Calculated properties

1. IGZO [P2/m, #10], vacancy–Sn complex (v_O–Sn_Ga), cation-ordered structure, O site coordinated by 1 Ga + 3 In, average distance 2.15 Å, total magnetic moment 0 μB for q = +3 and 1 μB for q = +2, metastable configuration for q = +2: HSE06 (remark: one charge is never the lowest (negative U); the pair isn't bound at some charges; from an extrapolated curve; such values missed their lab check) relaxation energy in charge state +2, from the equilibrium geometry of charge state +3 1.19 eV
2. bare TiN(100) slab, reaction [C6H6N]* + Ru(dmbd)(CO)3 → [C6H6N]Ru(dmbd)(CO)2* + CO (Ru(dmbd)(CO)3 = tricarbonyl(2,3-dimethylbutadiene)ruthenium) at a full inhibitor layer of aniline (bound by aniline → C6H6N* + ½ H2; 4.5 per nm²), 10 Pa gas pressure, 1.78 nm² cell: transition-state theory on optB88-vdW//r²SCAN+rVV10 (remark: not checked against measurements; from a constrained structure, not a true saddle; its electronic state is in doubt; the final products' energy is unknown; with estimated vibrations) log10(r_net / s⁻¹) per site at 150 °C, competing reactions neglected -54.8, log10(r_net / s⁻¹) per site at 250 °C, competing reactions neglected -45.0, log10(r_net / s⁻¹) per site at 350 °C, competing reactions neglected -38.3
3. OH-terminated amorphous SiO2 (4.1 OH nm⁻²), HfI4 adsorbed on a full inhibitor layer of butylphosphonic acid (bound by BuPO3H2 + OH* → PC4H10O3* + H2O; 3.4 per nm²), 10 Pa gas pressure, 1.45 nm² cell: transition-state theory on optB88-vdW//r²SCAN+rVV10 (remark: not checked against measurements; one patch of a glass that a learned potential made; the slab has a lower form; with estimated vibrations) log10 θ_mol,eq (fractional, non-reactive) at 250 °C 0.0
4. Cl-terminated Si(100)-(2×1), one Cl per dimer atom, etch step (*Si)2GeCl2 + HCl(g) → (*Si)GeCl3 + *SiH (HCl breaking the Ge-Si back bond; once the site has reacted with 1 Cl2; Ge in place of the reacting Si atom), simulation cell with a 1.18 nm² cross-section parallel to the surface: r²SCAN+rVV10 (remark: includes the strain of a crowded layer) interatomic Ge-Cl distance in the activated complex (bond made by the reaction) 2.53 angstrom, interatomic Si-H distance in the activated complex (bond made by the reaction) 2.04 angstrom, interatomic Cl-H distance in the activated complex (bond cleaved by the reaction) 1.41 angstrom, interatomic Ge-Si distance in the activated complex (bond cleaved by the reaction) 3.20 angstrom, lower bound on the magnitude of the transition-state imaginary frequency 372 cm^-1
5. reaction Ru(CH2CHCHCH2)(PhEt)* → Ru(CH2CHCHCH)(PhEt)* + H* on Ru(10-15), PhEt: ethylbenzene: RPBE//rev-vdW-DF2 (remark: this method puts whole depositions too far uphill) energy of reaction with all species adsorbed separately -1.20 eV
6. Σ3 (112)[1-10] symmetric tilt grain boundary in bcc Mo, uniaxial strain along the GB normal at 0 K with no lateral strain, 20-site bicrystal supercell, shortest dimension 2.7 Å, 13 Å between GBs, E_cut = 450 eV, zero strain at the clean bicrystal length, positive in tension: r²SCAN normal stress σ at a strain of 0% 0.3 GPa, normal stress σ at a strain of 3% 11.3 GPa, normal stress σ at a strain of 6% 20.0 GPa, normal stress σ at a strain of 9% 26.5 GPa, normal stress σ at a strain of 12% 31.6 GPa, normal stress σ at a strain of 15% 35.2 GPa
7. gas-phase dissociation InMe2(NCO)⁻ → InMe2 + NCO⁻: ωB97M-V//ωB97X-D3(BJ) (remark: not checked against measurements) reaction energy for dissociation at 0 K 1.66 eV
8. a 3-atom Fe cluster on bare monoclinic HfO2(-111), unreacted with the surface: GGA-PBEsol (remark: the same calculation in r2SCAN+rVV10 missed its lab check) energy of the heaped or upright form less the flat-lying form 0.59 eV